Zr₂AgGa₃ in R-3m, no. 166 was studied in MN12-SX, where its calculated band gap Eg equals 0.00 eV.
Sc₂Ag₅ in I4/mmm, no. 139 was studied in AM05, where its calculated band gap Eg equals 0.00 eV.